Calculated properties

According to r2SCAN+rVV10//rev-vdW-DF2, the reaction Rh(C2H4)2(Cp)* → Rh(C2H4)2* + (Cp)* on Rh(211) precovered with 7.9 NH per nm² (1.78 nm² cell) (remark: the same calculation in rev-vdW-DF2 missed its lab check on clean surfaces' barriers; the slab's lower magnetic state isn't used) has an intrinsic activation energy of the surface step, from the adsorbed reactant of 0.62 eV.
At the optB86b-vdW on r2SCAN geometries level, a substitutional Si atom in Au in Fm-3m, cubic (remark: not checked against measurements) shows a dissolution energy of Si, referenced to bulk Si of 0.64 eV.
According to r2SCAN on HSE06 geometries, a complex of Ba substituting for Hf and S substituting for O in baddeleyite-type HfO$_{2}$ (charge -1, spin 1/2, on the O site with 3 Hf at a mean 2.08 Å, about C1 symmetry, nucleus: O with 3 Hf at 2.06 to 2.25 Å and 1 S at 2.31 Å, 2.31 Å from the atom with the most spin) (remark: this charge is never the stable one; in a test radical the isotropic part was over 25% off the all-electron value) has a ¹⁷O Fermi contact term of -72.4 MHz and a ¹⁷O dipolar hyperfine coupling T (A∥ = a$_{iso}$ + 2T) of -47.4 MHz.
At the r2SCAN+rVV10 level, the reaction O-H* + [Cu(iPr-amd)]2 → O-Cu2(iPr-amd)* + HiPr-amd (first ligand exchange; iPr-amd = N,N'-diisopropylacetamidinato) on α-cristobalite SiO2(101) with 4.9 single silanols per nm² (1.63 nm² cell) shows a d_Cu–O (newly formed bond, final state) of 1.82 Å.
At the r²SCAN level, CoSi$_{2}$ in Fm-3m, cubic (fluorite-type structure, in shear on (110) along [1-10], other stresses relaxed) (remark: past the first instability in r2SCAN) shows a Cauchy shear stress at 21% shear strain of 11.3 GPa, a Cauchy shear stress at 24.5% shear strain of 13.3 GPa, a Cauchy shear stress at 28% shear strain of 15.3 GPa, a Cauchy shear stress at 31.5% shear strain of 18.2 GPa, a Cauchy shear stress at 35% shear strain of 21.0 GPa and a Cauchy shear stress at 38.5% shear strain of 23.8 GPa.
At the GGA-PBEsol level, the band of the Ga-O stretch of OH bonded to Ga (the higher in wavenumber of 2 such; one mode per cell) at the reacting site before the step O-H* + O-AlCl2* → (O)2AlCl* + HCl (earlier: AlCl3 monomer binds at O-H and loses Cl as HCl) on amorphous InGaZnO4 with 6.9 OH per nm² (1.2 nm² cell) (remark: one small patch, and a learned potential made the glass; other bonds also changed, which the equation doesn't show) shows a bond length averaged over the stretching bonds of 1.788 Å.
According to r2SCAN+rVV10, polar orthorhombic (Pca21) Hf0.5Zr0.5O2 with Ti on 12.5% of the cation sites ((111) film at -2% biaxial strain, one quasi-random Hf14Zr14Ti4O64 cell, single domain, axis 1 the long one and 3 along the polarization as counted from fluorite) (remark: not checked against measurements) has a d33,f (clamped film, out-of-plane) of -3.41 pm/V.
According to LAK on r2SCAN geometries, a Ga atom (bonded to 4 O; to 5 O without the defect; 2.10 Å from the defect) at an O vacancy (charge +2; the missing O was bonded to 1 Ga and 3 Zn; nearest metals Ga at 2.1 Å, Zn at 2.7 Å, Zn at 2.8 Å, Zn at 2.9 Å and Ga at 3.2 Å) in amorphous GaZnO_x (Ga/Zn = 1/1) (remark: such values missed their lab check; a learned potential made the glass; includes a lasting rearrangement of the glass) has a ⁷¹Ga NMR quadrupolar coupling parameter C_Q of 22.5 MHz.
At the r²SCAN level, a complex of Sc substituting for Si and an interstitial F atom in 4H-SiC (4H polytype, charge 0, C1 symmetry, local vibrational mode: the only one, mainly a stretch of C-F) shows a fraction of the mode's kinetic energy localized on the defect's F atom of 0.52, a squared amplitude of the normalized mass-weighted eigenvector on a C atom 1.43 Å from the defect F of 0.39 and an angle of the mode eigenvector to the crystallographic c axis at the defect's fluorine atom of 4 deg.
According to r²SCAN, Au substituting for Ga in wurtzite GaN in P6$_{3}$mc, hexagonal (charge -2) has an Au self-force constant along the softest principal axis of 3.5 eV/Å², an intermediate principal value of the onsite force-constant tensor Φ$_{ii}$ of the gold atom of 4.1 eV/Å² and an on-site spring constant k$_{max}$ of gold in the direction of greatest stiffness of 12.7 eV/Å².
At the harmonic transition-state theory on optB88-vdW//rev-vdW-DF2 level, the bond-breaking step that turns adsorbed CH$_{3}$NCH$_{2}$ into adsorbed CH$_{3}$NCH plus hydrogen adatom on Al/Ru-terminated RuAl(110) (remark: the same calculation in rev-vdW-DF2 missed its lab check on barriers) shows a log10 of the reverse rate constant in s⁻¹ at 300 °C, per site at unit coverages of 7.3 and a log10 of the fraction of gas-phase collisions with the surface that lead to reaction at 300 °C of 0.0.
At the LAK level, HfAu$_{3}$ in Pmmn, orthorhombic (with the a axis shorter than b) (remark: not checked against measurements) shows a ballistic conductance per unit area across the (111) plane of 0.517 ×10¹⁵ S/m² and an orientation-averaged ballistic conductance per unit area of 0.534 ×10¹⁵ S/m².
At the r2SCAN+rVV10 level, Pd5 cluster adsorbed on clean RuO$_{2}$(110) (unreacted with the surface) (remark: this method missed its lab check; the slab's magnetism may be an artefact) shows an energy of the non-flat (heaped or upright) geometry referenced to the flat-lying geometry of -0.91 eV.
At the RPBE//r2SCAN+rVV10 level, the reaction Al(acnac)2* + F* → Al vacancy + AlF(acnac)2(g) (acnac = 4-iminopent-2-en-2-olate) at a top Al atom (originally bonded to 3 F and 3 O) on fluorinated α-Al$_{2}$O$_{3}$(0001) with 10.2 F/nm² (in a rebuilt form of the surface, 1.37 nm² cell) (remark: not checked against measurements; the surface has many rebuilt forms, and lower ones may exist) shows a desorption energy (E$_{des}$) of the etch product of 2.86 eV.
According to B3LYP-D4/C-PCM, the third transition state for Si–N bond breaking in silicon nitride wet etching by aqueous HF (cluster model Si(NH$_{2}$)$_{2}$(OH)-NHSiH$_{3}$) (no further explicit waters, etchant at 1 mol/L, associative path; at this point: Si-N breaks) has a Si–N(leaving group) distance of 2.464 Å and a magnitude of the imaginary wavenumber of 127 cm-1.
At the PBE0-D3(BJ)//ωB97X-D3(BJ) level, gaseous TaOBr (name: bromooxotantalum) (remark: not checked against measurements; a ground state's spin is unsure; lacks much of the ion's spin-orbit lowering) shows an adiabatic EA of 1.75 eV.
At the transition-state theory on RPBE with PBEsol's prefactor level, a H monomer on W(211) (remark: the same calculation in r2SCAN+rVV10 missed its lab check on barriers) shows a rate constant k$_{hop}$(25 °C) per path, second easiest direction of 1.1 s⁻¹, a rate constant k$_{hop}$(100 °C) per path, second easiest direction of 460 s⁻¹, a rate constant k$_{hop}$(250 °C) per path, second easiest direction of 460000 s⁻¹ and a rate constant k$_{hop}$(400 °C) per path, second easiest direction of 2.2e+07 s⁻¹.
According to r2SCAN+rVV10, the reaction W-O + HBr → W-Br + H-O of one molecule with one W-O bond in WO$_{3}$ (amorphous) (at the bond with the lowest transition state found) (remark: barely checked against measurements; a learned potential made the glass; its cells are open ones, with large voids; probably about 0.2 eV too low, to judge by coupled cluster on molecules; the search is unsure in glasses with a metal; the molecule may have easier ways to react; the attacked bond doesn't fully break) has a ΔE‡ relative to the molecule's lowest minimum beside the bond of 0.24 eV.
At the r²SCAN level, Er substituting for Ti in tetragonal perovskite BaTiO$_{3}$ (remark: the perfect host is probably unstable at 0 K; this charge state isn't settled) shows a minimum Er–O interatomic distance in charge state 0 of 2.15 Å and a displacement of Er from the lattice site in charge state 0 of 0.08 Å.
At the HSE06 on r2SCAN geometries level, an O atom (bonded to 3 Ga at 1.82 to 2.08 Å) in amorphous In-Ga-Zn oxide (In:Ga:Zn = 1:4:1) (defect-free, quenched sample 3) (remark: such values missed their lab check; a learned potential made the glass) shows a ¹⁷O quadrupolar coupling constant C_Q of 6.51 MHz.
At the HSE06 level, Mn substituting for Zr in monoclinic ZrO$_{2}$ (charge 0, spin 3/2, about C1 symmetry, nucleus: Mn with 6 O at 1.84 to 2.16 Å, part of the defect and with the most spin) (remark: transition-metal guests' couplings missed their lab check; the orbital term is left out, and may be large) shows a principal value of A(⁵⁵Mn) with the smallest absolute value of -115 MHz, a principal value of A(⁵⁵Mn) with the second-largest magnitude of -128 MHz, a largest-magnitude principal value of the ⁵⁵Mn hyperfine tensor of -131 MHz and a core-polarisation part of the ⁵⁵Mn Fermi contact term of -266 MHz.
At the RPBE//rev-vdW-DF2 level, the reaction Ir(C2H4)2(acac)* → Ir(C2H4)(acac)* + C2H4* on Ir(211) precovered with 2.2 B per nm² (1.82 nm² cell, acac: acetylacetonate) (remark: DFT didn't follow the whole path) shows a saddle-point energy with respect to the gaseous reactant of -0.33 eV.
According to r2SCAN+rVV10, the band of the rock of GeH3 bonded to Si (mixed with the motion of the slab's own bonds; 4 modes per cell) at the reacting site after the step Ge2H6(g) → GeH3* + GeH3* (at an adatom and the nearest rest atom (bare Si and bare Si)) on clean Si(111)-2×2 with adatoms (1.5 nm² cell) (remark: the product may have lower forms) has an intensity-weighted band center in the harmonic approximation of 449 cm-1 and a harmonic wavenumber ν̃ of the deuterated analogue (D instead of H) of 346 cm-1.
According to optB86b-vdW on r2SCAN geometries, a substitutional Cr atom in Ti in P6$_{3}$/mmc, hexagonal (remark: not checked against measurements) has a dissolution energy of Cr, referenced to bulk Cr of 0.87 eV.